First-principles data

compound; symmetry; case; functional; remark; isotropic HFC of ⁸⁷Sr [MHz]; ⁸⁷Sr anisotropic hyperfine coupling b (A∥ = a + 2b) [MHz]
A-La2O3; -; Sr on the La site next to F on the O site, charge +1, spin 1/2, on the O site with 6 La at a mean 2.73 Å, about C1 symmetry, nucleus: Sr with 6 O at 2.38 to 2.83 Å and 1 F at 2.82 Å, part of the defect, 2.83 Å from the atom with the most spin; hybrid DFT (HSE06); "a lower, rearranged state exists; the isotropic part lacks core polarization"; 3.98; -0.74
monoclinic HfO2; P21/c; Cu at an interstitial site next to Sr on the Hf site, charge 0, spin 1/2, about C1 symmetry, nucleus: Sr with 7 O at 2.27 to 2.48 Å, part of the defect, 3.04 Å from the atom with the most spin; hybrid DFT (HSE06); the isotropic part lacks core polarization; 0.68; 0.03